{"compound": "V3Zn3N", "space_group": "Fd-3m", "method": "DFT (r2SCAN)", "V/N [Å³ per atom]": 11.9}
{"compound": "Sc3ZrO", "space_group": "Cm", "method": "DFT (r2SCAN)", "maximum on-site magnetic moment [μ_B]": 0.52, "saturation magnetisation μ_0M_s [T]": 0.00, "absolute value of the spin polarization at EF [%]": 0.00, "energy of the lowest non-ferromagnetic order relative to the ferromagnetic state [meV per magnetic atom]": -21}
{"compound": "(013) NbW2MoB4 surface", "space_group": "Amm2", "method": "DFT (r2SCAN)", "surface formation energy [J/m²]": 2.90}
{"compound": "La3Pd2Cu3", "space_group": "P-62m", "method": "DFT (r2SCAN)", "V/N [Å³ per atom]": 21.9}